Simulation summary

At the DD-r2SCANH with spin-orbit coupling level, Tl2CuNbS4 [Fddd] shows a difference between the lowest direct and fundamental band gaps (E_dir − Eg) in DD-r2SCANH of 0.18 eV.

At the DD-r2SCANH with spin-orbit coupling level, palladium(II) chloride [C2/m] shows a difference between the lowest direct and fundamental band gaps (E_dir − Eg) in DD-r2SCANH of 0.47 eV.